unsupported (101) nanosheet comprising 6 cationic layers of t-Hf₀.₅Zr₀.₅O₂ (P42/nmc), indexed on a 3.6 × 3.6 × 5.2 Å cell, Hf and Zr in alternate planes, bare, doped with 1 N for O and 1 F for O per 45 Å² cell, dopants in the outermost cation layer
functional: r2SCAN on r2SCAN+rVV10 geometries
remark: not checked against measurements; the doped film is only metastable
solution energy of N taking up HF and NH₃ and giving off H₂O: 1.071 eV per N
change in vacuum-level offset upon doping (face nearer the dopants minus far face): -0.23 eV

a free-standing (001) film of 6 cation layers cut from antipolar orthorhombic (Pbca) ZrO2, indexed on a 10.1 × 5.3 × 5.1 Å cell, bare, doped with 2 N for O and 1 O vacancy per 53 Å² cell, dopants in the second cation layer
functional: one-shot HSE06 on r2SCAN+rVV10 orbitals and geometries
remark: not checked against measurements; includes a lasting rearrangement of the host; includes a move of the O vacancy to the surface
N solution energy E_sol (NH₃ as source, H₂O as by-product): 2.344 eV per N